Calculations on the (110) surface plane of Cd2OS [No. 122] with r²SCAN+rVV10 yield a semilocal electron affinity of 5.44 eV and a semilocal ionisation energy of 6.05 eV.
With r²SCAN+rVV10, we obtain for the (100) surface plane of beta-Zr2O9P2 a semilocal electron affinity of 3.27 eV and a semilocal ionisation energy of 8.17 eV.
With r²SCAN+rVV10, we obtain for the (100) surface plane of CdMg3Te4 [No. 115] a semilocal electron affinity of 3.50 eV and a semilocal ionisation energy of 5.96 eV.
With r²SCAN+rVV10, we obtain for the (001) surface of LiC5O4NH8 [P1] (remark: from the mean of two unlike faces) a semilocal electron affinity of 0.64 eV and a semilocal ionisation energy of 6.14 eV.
With r²SCAN+rVV10, we obtain for the (010) surface plane of Zn3Te2Se [No. 9] a semilocal electron affinity of 3.77 eV and a semilocal ionisation energy of 5.49 eV.
With r²SCAN+rVV10, we obtain for the (010) surface plane of Ta4Bi5NaO18 [No. 8] (remark: from the mean of two faces 2.2 eV apart) a semilocal electron affinity of 2.73 eV and a semilocal ionisation energy of 6.09 eV.
Calculations on the (100) surface of CdGa2Se2S2 [C2] with r²SCAN+rVV10 yield a semilocal electron affinity of 4.64 eV and a semilocal ionisation energy of 6.97 eV.
With r²SCAN+rVV10, we obtain for the (100) surface plane of BiO4N [No. 39] a semilocal electron affinity of 5.15 eV and a semilocal ionisation energy of 8.50 eV.
Calculations on the (010) surface of ZnNiSi2O6 [C2/c] with r²SCAN+rVV10 (remark: about 0.6 eV more on a face of like energy) yield a semilocal electron affinity of 3.48 eV and a semilocal ionisation energy of 6.71 eV.
With r²SCAN+rVV10, we obtain for the (001) surface plane of Te3SeO8 [No. 2] a semilocal electron affinity of 2.97 eV and a semilocal ionisation energy of 6.24 eV.
With r2SCAN, we obtain for the (110) surface plane of GaY3O6 [No. 36] a semilocal electron affinity of 1.16 eV and a semilocal ionisation energy of 5.61 eV.
With r²SCAN+rVV10, we obtain for the (01-18) surface plane of CuPt-ordered AlGaAs2 a semilocal electron affinity of 4.00 eV and a semilocal ionisation energy of 5.37 eV.
Calculations on the (010) surface plane of olivine-type GdNaGeO4 with r²SCAN+rVV10 (remark: about 0.8 eV less on a face of like energy) yield a semilocal electron affinity of 2.13 eV and a semilocal ionisation energy of 6.36 eV.
With r²SCAN+rVV10, we obtain for the (0001) surface plane of ScHBr2 [No. 194] a semilocal electron affinity of 3.51 eV and a semilocal ionisation energy of 6.34 eV.
With r2SCAN, we obtain for the (100) surface plane of TaCu3Te4 [No. 215] a semilocal electron affinity of 3.17 eV and a semilocal ionisation energy of 4.54 eV.
Calculations on the (01-12) surface plane of In4Sc2O9 [No. 165] with r2SCAN yield a semilocal electron affinity of 3.14 eV and a semilocal ionisation energy of 6.24 eV.
With r²SCAN+rVV10, we obtain for the (011) surface of BaIn2Te2S2 [Cccm] a semilocal electron affinity of 3.93 eV and a semilocal ionisation energy of 5.93 eV.
With r²SCAN+rVV10, we obtain for the (11-20) surface of MgHgTe2 [R3m] a semilocal electron affinity of 4.59 eV and a semilocal ionisation energy of 5.33 eV.
Calculations on the (112) surface plane of MgSeO4 [No. 63] with r²SCAN+rVV10 yield a semilocal electron affinity of 4.68 eV and a semilocal ionisation energy of 8.64 eV.
With r²SCAN+rVV10, we obtain for the (100) surface plane of GdO4N [No. 39] a semilocal electron affinity of 4.83 eV and a semilocal ionisation energy of 8.19 eV.
Calculations on the (0001) surface plane of DyTlS2 [No. 166] with r²SCAN+rVV10 (remark: 4f levels left out) yield a semilocal electron affinity of 2.31 eV and a semilocal ionisation energy of 4.03 eV.
Measurements on FeSi2 (β, Cmce) find an ionisation energy of 4.71 eV (n-type film, epitaxial on Si(111), photoelectron threshold). Calculations on the (110) surface of FeSi2 [Cmce] with r²SCAN+rVV10 yield a semilocal electron affinity of 4.10 eV and a semilocal ionisation energy of 5.08 eV.
Calculations on the (100) surface plane of TlKO [No. 12] with r²SCAN+rVV10 yield a semilocal electron affinity of 2.30 eV and a semilocal ionisation energy of 3.75 eV.
Calculations on the (001) surface plane of anglesite (PbSO4) with r²SCAN+rVV10 (remark: about 1.1 eV less on a face of like energy) yield a semilocal electron affinity of 3.02 eV and a semilocal ionisation energy of 7.74 eV.
With r²SCAN+rVV10, we obtain for the (110) surface of SnSi2O6 [C2/c] (remark: about 1.2 eV more on a face of like energy) a semilocal electron affinity of 3.65 eV and a semilocal ionisation energy of 7.76 eV.
With r²SCAN+rVV10, we obtain for the (10-14) surface of KSmSe2 [R-3m] (remark: 4f levels left out) a semilocal electron affinity of 2.83 eV and a semilocal ionisation energy of 5.00 eV.
With r²SCAN+rVV10, we obtain for the (11-1) surface plane of In3ScN4 [No. 8] (remark: from the mean of two faces 0.8 eV apart) a semilocal electron affinity of 4.12 eV and a semilocal ionisation energy of 5.17 eV.
With r2SCAN, we obtain for the (110) surface plane of BaSi6N8 [No. 44] a semilocal electron affinity of 0.36 eV and a semilocal ionisation energy of 4.13 eV.
With r²SCAN+rVV10, we obtain for the (100) surface plane of spinel In2CdO4 [No. 227] a semilocal electron affinity of 4.75 eV and a semilocal ionisation energy of 6.30 eV.
Calculations on the (110) surface plane of SnGeO4 [No. 65] with r²SCAN+rVV10 (remark: from the mean of two faces 0.4 eV apart; about 0.7 eV less on a face of like energy) yield a semilocal electron affinity of 6.37 eV and a semilocal ionisation energy of 8.26 eV.
With r²SCAN+U+rVV10, we obtain for the (11-20) surface of SrBiMnFeO6 [R3] (remark: a learned potential puts a cut that couldn't be used 0.21 J/m² lower) a semilocal electron affinity of 4.88 eV and a semilocal ionisation energy of 6.45 eV.
Calculations on the (100) surface plane of InTeO3F [No. 14] with r²SCAN+rVV10 yield a semilocal electron affinity of 2.83 eV and a semilocal ionisation energy of 6.81 eV.